Computed values

LAK on r²SCAN geometries gives an O atom (of a hydroxyl; neighbours Zn at 2.00 Å (which has 5 O), Zn at 2.05 Å (4 O), In at 2.21 Å (5 O); H at 1.001 Å; 1.0 Å from the defect) at interstitial H (charge +1; as a hydroxyl; nearest metals Zn at 2.4 Å, Zn at 2.4 Å, In at 2.5 Å, Ga at 2.6 Å and Ga at 2.9 Å) in amorphous InGaZnO4 (cooled at 3 K/ps) (remark: such values missed their lab check; a learned potential made the glass; includes a lasting rearrangement of the glass) a ¹⁷O quadrupole coupling constant (C_Q) of -4.19 MHz and a quadrupolar asymmetry parameter η_Q of 0.30.